HSE06 hybrid DFT gives the C_B–O_N center in cubic BN (spin-1/2 center with charge -1, near-Cs symmetry) a total boron spin population of 0.10 electrons, a total carbon spin population of 0.67 electrons, a total nitrogen spin population of 0.18 electrons and a total oxygen spin population of 0.06 electrons.